Calculations on Pd3PtAu (P21/c) with r2SCAN meta-GGA yield an E_form of -0.04 eV per atom.